## freestanding ZrO<sub>2</sub> membrane with (112) faces and 8 cation layers, derived from the tetragonal P42/nmc polymorph, Miller indices referred to a 3.6 × 3.6 × 5.2 Å cell, NH substituted for O, 1 per 37 Å² surface cell on each side
r2SCAN+rVV10 results
remark: not checked against measurements
in-plane polar displacement of cations relative to anions at the film centre (magnitude): 0.023 Å
magnitude of the out-of-plane cation–anion polar displacement at the film center: 0.000 Å